{"compound": "surface reaction cyclo[C(CH₂)CHCHCHCH](ads) → cyclo[C(CH)CHCHCHCH](ads) + H(ads) on Ru(0001)", "method": "r2SCAN+rVV10//rev-vdW-DF2", "remark": "the same calculation in rev-vdW-DF2 missed its lab check", "transition-state energy relative to the adsorbed reactant [eV]": 0.68, "apparent activation energy relative to the gas-phase reactant [eV]": -3.57}
{"compound": "the reaction SiBr2I* → SiBrI* + Br* on Si-terminated TaSi2(10-12)", "method": "optB88-vdW//rev-vdW-DF2", "remark": "the same calculation in rev-vdW-DF2 missed its lab check", "transition-state energy relative to the adsorbed reactant [eV]": 0.27}
{"compound": "the reaction cyclo[CCCHCHCH]* → CHCHCHCC* on Al-terminated θ-CuAl2(001)", "method": "r2SCAN+rVV10//rev-vdW-DF2", "remark": "the same calculation in rev-vdW-DF2 missed its lab check; the surface itself rearranges", "transition-state energy relative to the adsorbed reactant [eV]": 1.75}
{"compound": "dissociation of adsorbed CHNH into adsorbed CNH and H on Mo(111)", "method": "r2SCAN+rVV10//rev-vdW-DF2", "remark": "the same calculation in rev-vdW-DF2 missed its lab check", "transition-state energy relative to the adsorbed reactant [eV]": 0.32}
{"compound": "surface reaction SiI₃* → SiI₂* + I* on the Si-terminated IrSi(011) surface (axes b < a < c)", "method": "r2SCAN+rVV10//rev-vdW-DF2", "remark": "the same calculation in rev-vdW-DF2 missed its lab check; the saddle has no imaginary mode on a rigid slab", "transition-state energy relative to the adsorbed reactant [eV]": 0.01}
{"compound": "Si₂Cl₆(ads) → SiCl₂SiCl₃(ads) + Cl(ads) on NiSi(111) with mixed Ni/Si termination", "method": "r2SCAN+rVV10//rev-vdW-DF2", "remark": "the same calculation in rev-vdW-DF2 missed its lab check", "transition-state energy relative to the adsorbed reactant [eV]": 0.53, "apparent activation energy relative to the gas-phase reactant [eV]": -0.05}
{"compound": "CH₃(a) → CH₂(a) + H(a) on the Al-terminated (110) face of Al₃Ti", "method": "optB88-vdW//rev-vdW-DF2", "remark": "the same calculation in rev-vdW-DF2 missed its lab check", "transition-state energy relative to the adsorbed reactant [eV]": 1.08}
{"compound": "the reaction SiCl2I2* → SiCl2I* + I* on Si-terminated hexagonal MoSi2(10-11)", "method": "rev-vdW-DF2", "remark": "this method missed its lab check; the surface itself rearranges", "transition-state energy relative to the adsorbed reactant [eV]": 0.43, "apparent activation energy relative to the gas-phase reactant [eV]": -0.22}
{"compound": "reaction CHOH* → CH* + OH* on Ir(111) precovered with 7.8 CH per nm²", "system": "supercell area of 1.03 nm²", "method": "r2SCAN+rVV10//rev-vdW-DF2", "remark": "the same calculation in rev-vdW-DF2 missed its lab check on clean surfaces' barriers", "transition-state energy relative to the adsorbed reactant [eV]": 0.68, "E_a of the reverse step, with the products adsorbed apart as the reference [eV]": 0.78, "TS energy shift, covered minus clean surface, gas-referenced [eV]": 0.48}
{"compound": "Al(CH₃)I(ads) → Al(CH₃)(ads) + I(ads) on Al₃Sc(111) with mixed Al/Sc termination", "method": "RPBE//rev-vdW-DF2", "transition-state energy relative to the adsorbed reactant [eV]": 0.07}
{"compound": "SiH₂Br₂(a) → SiH₂Br(a) + Br(a) on the Si-terminated (110) face of Mo₃Si", "method": "r2SCAN+rVV10//rev-vdW-DF2", "remark": "the same calculation in rev-vdW-DF2 missed its lab check; it probably has a faster way to split", "transition-state energy relative to the adsorbed reactant [eV]": 0.23, "apparent activation energy relative to the gas-phase reactant [eV]": -1.56}
{"compound": "the reaction CH2CH* → CH2* + CH* on Si-terminated Mo5Si3(110)", "method": "rev-vdW-DF2", "remark": "this method missed its lab check", "transition-state energy relative to the adsorbed reactant [eV]": 0.98}